DFT results

PBEsol run on NiTi2 [Fm-3m], (111) surface, 10.1 Å film (remark: doubtful: it includes the strain energy of another functional's geometry) finished: specific surface energy = 1.62 J/m2
PBE+D3(BJ) run on SrCu2Ga [R-3m, #166], (11-20) slab, 8.5 Å thick layer (remark: doubtful: it includes the strain energy of another functional's geometry) finished: specific surface energy = 1.24 J/m2
PBEsol run on tetragonal WSi2, (001) slab, 3.9 Å thick layer finished: specific surface energy = 2.69 J/m2
r²SCAN+D3(BJ)-ATM run on orthorhombic PdGe, (001) slab, 9.3 Å thick layer finished: specific surface energy = 1.55 J/m2
PET-OMat-S (machine-learned potential) run on CrMnTe2 [P-3m1, #164], (11-20) slab, 4.1 Å thick layer finished: specific surface energy = 0.24 J/m2
PBEsol run on rock-salt AlN, (110) slab, 21.5 Å thick layer finished: specific surface energy = 3.39 J/m2
LDA run on SrAgAs [P63/mmc], (11-20) surface, 4.4 Å film finished: specific surface energy = 0.98 J/m2
r²SCAN run on Cu3Au-type VIr3, (111) slab, 11.0 Å thick layer finished: specific surface energy = 2.75 J/m2
LDA run on NiCu3 [R-3m, #166], (11-20) slab, 4.9 Å thick layer finished: specific surface energy = 2.40 J/m2
vdW-DF-C09 run on Ni2GaBi [Pmn2_1, #31], (100) slab, 4.0 Å thick layer (remark: doubtful: it includes the strain energy of another functional's geometry) finished: specific surface energy = 1.55 J/m2
RPBE+D3(BJ) run on Hg2SeTe [P3m1], (11-20) surface, 4.4 Å film (remark: doubtful: it includes the strain energy of another functional's geometry) finished: specific surface energy = 0.42 J/m2
PBEsol run on face-centered cubic Ni, (111) slab, 10.0 Å thick layer finished: specific surface energy = 2.29 J/m2 [experimental value: Ni (Fm-3m): mean surface energy = 2.28 J/m²]
MACE-MPA-0 (machine-learned potential) run on PbCrO4 [Cmmm, #65], (010) slab, 10.1 Å thick layer finished: specific surface energy = 0.55 J/m2
PBE run on rock-salt ZrN [Fm-3m, #225], (110) slab, 8.0 Å thick layer (remark: doubtful: it includes the strain energy of another functional's geometry) finished: specific surface energy = 2.65 J/m2
PBE run on MgSiP2 [R-3m], (10-10) surface, 5.1 Å film finished: specific surface energy = 0.80 J/m2
PBEsol run on Fe3Ni [Cmmm], (010) surface, 7.8 Å film finished: specific surface energy = 2.61 J/m2
LDA run on 1T-PdTe2, (10-10) slab, 17.5 Å thick layer (remark: doubtful: it includes the strain energy of another functional's geometry) finished: specific surface energy = 0.82 J/m2
PBE run on CaMg2Bi2 [P-3m1, #164], (11-20) slab, 7.1 Å thick layer finished: specific surface energy = 0.60 J/m2
PBE run on CuSi2P3 [P3m1, #156], (11-20) slab, 3.8 Å thick layer finished: specific surface energy = 0.41 J/m2
WC run on rutile WO2 [P4_2/mnm, #136], (100) slab, 12.5 Å thick layer (remark: doubtful: it includes the strain energy of another functional's geometry) finished: specific surface energy = 1.67 J/m2
LDA run on WMo3 [R-3m, #166], (0001) slab, 5.5 Å thick layer (remark: doubtful: it includes the strain energy of another functional's geometry) finished: specific surface energy = 3.71 J/m2
PBEsol run on CdHgBe2S4 [P3m1], (11-20) surface, 7.5 Å film finished: specific surface energy = 0.15 J/m2
revTPSS run on InGa2P2As [Imm2], (010) surface, 8.0 Å film (remark: doubtful: it includes the strain energy of another functional's geometry) finished: specific surface energy = 0.61 J/m2
LAK run on BeTe [F-43m], (110) surface, 7.9 Å film (remark: doubtful: it includes the strain energy of another functional's geometry) finished: specific surface energy = 0.43 J/m2
PBE run on Rb2Pd3Se4 [Fddd, #70], (010) slab, 8.3 Å thick layer (remark: doubtful: it includes the strain energy of another functional's geometry) finished: specific surface energy = 0.71 J/m2
PBE run on WMoSi4 [Cmmm, #65], (010) slab, 7.9 Å thick layer finished: specific surface energy = 2.34 J/m2
PBEsol run on PtPdSi [P-62m, #189], (10-10) slab, 16.7 Å thick layer finished: specific surface energy = 1.86 J/m2
rev-vdW-DF2 run on CuO [P4_2/mmc, #131], (101) slab, 10.2 Å thick layer (remark: doubtful: it includes the strain energy of another functional's geometry) finished: specific surface energy = 0.85 J/m2
PET-OMat-S (machine-learned potential) run on Zr2TiC3 [Immm, #71], (001) slab, 9.7 Å thick layer finished: specific surface energy = 2.81 J/m2
PBEsol run on CrCo2 [I4/mmm, #139], (101) slab, 9.5 Å thick layer (remark: doubtful) finished: specific surface energy = 3.34 J/m2
PBE run on NaBiS2 [Fdd2], (010) surface, 8.8 Å film finished: specific surface energy = 0.24 J/m2
PBEsol run on gamma''-NbNi3 [I4/mmm, #139], (100) slab, 5.4 Å thick layer finished: specific surface energy = 2.93 J/m2